We ran rev-vdW-DF2 on Br5ClO6Os3 in #42 (-1% axial strain in the [100] direction) and found that its mean atomic volume is 20.6 Å³/atom.

When Ca4O10Sn3 in #139 is calculated with GGA-PBEsol, the mean atomic volume is 13.3 Å³/atom.

When UFeSe3 in Cmcm is calculated with r²SCAN (remark: doubtful: it relaxed to a cell whose proportions differ from the given one's by over 8%), the mean atomic volume is 22.2 Å³/atom.

When FeNb8 in #69 (at p = 4 GPa) is calculated with MACE-MPA-0 (machine-learned potential), the mean atomic volume is 17.1 Å³/atom.